Calculated properties

compound & space group & system & method & remark & result & experimental value \\
\hline
Fe$_{4}$MnW & F$\bar{4}$3m & $\mathrm{Bi_{W}}$ center, 1 in 4 & TPSS & - & DOS within ~0.4 eV of E$_{F}$ 0.875 states/eV per atom; spin polarisation in the vicinity of the Fermi level -17.05 %; net spin magnetic moment per cell 44.17 μ_B; maximum site-projected spin moment 3.335 μ_B & - \\
Mg2GeSi2O8 & C2/m & (001) surface, 7.6 Å film & DFT-r2SCAN & - & conduction band minimum below the vacuum level 4.14 eV & - \\
Ba2MgZn3Al4 & P-4m2 & neutral Al interstitial, 30-atom cell, from the pure elements & BEEF-vdW & doubtful: it includes the strain energy of another functional's geometry & E$_{f}$ 0.58 eV & - \\
ScMnSi & P4/nmm & - & optB88-vdW & - & calculated energy band gap 0.00 eV & - \\
SrSbS$_{2}$I(1 1 0) surface & P2$_{1}$/m & 4.2 Å film & DFT-PBEsol & - & surface energy γ 0.17 J/m^2 & - \\
CaCo4In6 & I-42m & (001) surface, 9.5 Å film & DFT-r2SCAN & - & surface energy γ 1.23 J/m^2 & - \\
Pt2Al3 & P-3m1 & Ta substituting for Al (6-fold site), 1 in 18 & DFT-HSE06 & - & DOS within ~0.4 eV of E$_{F}$ 0.183 states/eV per atom & - \\
PdSe6I2 & P-1 & sheet, 1 layer & DFT (LDA) & - & ionization energy 5.59 eV & - \\
NiRu$_{4}$Y$_{5}$(1 0 1) surface & P4/mmm & 13.2 Å film & vdW-DF3-opt2 & - & DOS within ~0.2 eV of E$_{F}$ 0.720 states/eV per atom & - \\
Cu3Au-type Pt$_{3}$Ti & - & $\mathrm{Li_{Pt}}$ center, 1 in 24 & DFT-r2SCAN & - & DOS within ~0.4 eV of E$_{F}$ 0.758 states/eV per atom & - \\
Ga$_{3}$In$_{2}$P$_{4}$As & Cm & - & DFT-HSE06 & - & shortest interatomic distance d$_{min}$ 2.362 Å & - \\
Sc3Zn7Ga2 & C2/m & (100) surface, 4.2 Å film & HSEsol & doubtful & work function Φ 3.97 eV & - \\
Ni$_{2}$PdB(0 0 1) surface & Cmcm & 13.3 Å film & HSE03 & doubtful: it includes the strain energy of another functional's geometry & surface energy γ 1.91 J/m^2 & - \\
Ge$_{5}$Si & R32 & neutral $\mathrm{Li_{i}}$ center, 48-atom cell, Ge-rich & DFT-HSE06 & doubtful: it includes the strain energy of another functional's geometry & E$_{f}$ 0.46 eV & - \\
Zr6GeBi2 & P-62m & (10-10) surface, 6.6 Å film & DFT-PBEsol & - & work function Φ 3.75 eV & - \\
GaAuTe$_{3}$(0 1 0) surface & P$\bar{1}$ & 12.8 Å film & mBEEF & doubtful: it includes the strain energy of another functional's geometry & surface energy γ 0.12 J/m^2 & - \\
Bi$_{3}$Ag$_{2}$Au$_{3}$ & P6$_{3}$/mcm & neutral $\mathrm{Ag_{Au}}$ center, 32-atom cell, from the pure elements & DFT-HSE06 & doubtful: it includes the strain energy of another functional's geometry & E$_{f}$ 0.16 eV & - \\
Al$_{2}$In$_{3}$PSb$_{4}$ & R3m & $\mathrm{Sn_{Sb}}$ center (site 2 of 4), 1 in 16 & DFT-r2SCAN & - & energy of substitution 0.86 eV & - \\
Ca2RhIn3 & R-3m & neutral In-on-Rh antisite, 24-atom cell & optB88-vdW & - & DOS within ~0.4 eV of E$_{F}$ 0.504 states/eV per atom & - \\
Pt$_{3}$Ir$_{3}$Rh$_{2}$ & C222 & - & DFT-PBEsol & - & DOS within ~0.4 eV of E$_{F}$ 1.253 states/eV per atom; VRH shear modulus G 166.0 GPa; polycrystalline Young's modulus (Hill) 426.1 GPa; highest Gamma-point phonon wavenumber of the calculated cell 228.0 cm-1; energy relative to the composition-weighted average of RhPt$_{3}$ and RhIr$_{3}$ in their I4/mmm forms 30.98 meV atom⁻¹; Poisson's ratio (Voigt–Reuss–Hill average) 0.284 & - \\
Sc2Fe3Ir & R-3m & neutral Fe vacancy, 24-atom cell & DFT-r2SCAN & - & DOS within ~0.4 eV of E$_{F}$ 0.645 states/eV per atom; spin polarisation in the vicinity of the Fermi level -34.72 %; net spin magnetic moment per cell 23.77 μ_B; maximum site-projected spin moment 2.813 μ_B & - \\
AgRbS$_{3}$ & - & slab model of the (001) surface, about 10 Å thick (on the ordered crystal's own axes), with Se for the outermost S & DFT-PBEsol & - & conduction band minimum below the vacuum level 3.32 eV & - \\
NiCoSi & Pnma & $\mathrm{Mo_{Co}}$ center, 1 in 8 & mTASK & - & DOS within ~0.4 eV of E$_{F}$ 0.755 states/eV per atom & - \\
GaTa$_{2}$C MAX phase & P6$_{3}$/mmc & $\mathrm{Si_{C}}$ center, 1 in 8 & PET-OMAD-S (machine-learned potential) & - & energy of substitution 3.48 eV & - \\
TiW$_{2}$HfO$_{8}$(0 0 1) surface & Immm & 10.3 Å film & DFT-r2SCAN & - & work function Φ 4.90 eV & - \\
PdRb$_{2}$H$_{4}$ & I4/mmm & - & SOGGA & doubtful: it includes the strain energy of another functional's geometry & E$_{form}$ -0.27 eV atom⁻¹ & - \\
TiV$_{2}$O$_{5}$(0 1 0) surface & Cmcm & 9.6 Å film & HSE12 & - & magnetic moment per atom 0.50 μ_B/atom & - \\
wolframite-type scandium niobate & P2/c & $\mathrm{In_{Sc}}$ center, 1 in 4 & DFT-r2SCAN & - & energy of substitution 5.20 eV & - \\
D1a Ni$_{4}$W(1 0 1) surface & - & 11.9 Å film & DFT-r2SCAN & - & surface energy γ 3.10 J/m^2 & - \\
zinc(II) sulfide & P3m1 & $\mathrm{Ca_{Zn}}$ center (site 1 of 8), 1 in 24 & DFT-HSE06 & - & calculated largest energy gap near the Fermi level 3.305 eV; calculated HOMO-LUMO gap 3.305 eV & undoped ZnS (phase not stated): band gap = 3.67 eV (bulk) \\
lead iron tantalate(1 0 0) surface & I4/m & 8.4 Å film & r2SCAN+rVV10 & not the ground state & maximum site-projected spin moment 4.039 μ_B & - \\
Ti$_{7}$HfN$_{8}$ & C2/m & $\mathrm{O_{N}}$ center (site 2 of 4), 6.25% O & DFT-PBEsol & - & DOS within ~0.4 eV of E$_{F}$ 0.403 states/eV per atom & - \\